| formula | symmetry | theory | E_hull [meV atom⁻¹] | cohesive energy [eV per atom] | mass per unit volume [g cm⁻³] | observed |
|---|---|---|---|---|---|---|
| protoenstatite (MgSiO3) | - | r2SCAN meta-GGA | 6 | 6.04 | 3.10 | density 3.101 g/cm³ (protoenstatite, 298 K, X-ray diffraction) |
| KNaSO4 | P3m1 | r2SCAN meta-GGA | 14 | 4.32 | 2.72 | - |